{"formula": "Al₄Sb₃As", "sg": "P4̄3m", "case": "vanadium incorporated on the Al sublattice, atomically ordered alloy", "xc": "DD-RSH-CAM", "remark": "this method missed its lab check", "highest stable charge state [e]": 0.00, "minimum stable charge state [e]": -1}